DFT results

HSE06 at r2SCAN's lattice predicts that Cl on C's site next to Ga on Si's site in 4H-SiC (P63mc) (4H polytype, charge +1, Cs symmetry, atom: the defect's Cl, with 3 Si and 1 Ga as neighbours) has a single-atom (Einstein) wavenumber (stiffest axis, with all other atoms held) of 308 cm-1.
r2SCAN predicts that a defect pair of O incorporated on the As sublattice and Mg incorporated on the Ga sublattice in ZB GaAs (charge -2, Cs symmetry, atom: the defect's O, with 2 Ga and 1 Mg as neighbours) has a single-atom (Einstein) wavenumber (stiffest axis, with all other atoms held) of 508 cm-1, a single-atom (Einstein) wavenumber (middle axis, with all other atoms held) of 440 cm-1 and a single-atom (Einstein) wavenumber (softest axis, with all other atoms held) of 213 cm-1.
HSE06 at r2SCAN's lattice predicts that a defect pair of Ti incorporated on the Al sublattice and O incorporated on the N sublattice in wurtzite AlN (P63mc, #186) (charge -1, C1 symmetry, atom: the defect's O, with 3 Al and 1 Ti as neighbours) has a single-atom (Einstein) wavenumber (stiffest axis, with all other atoms held) of 597 cm-1.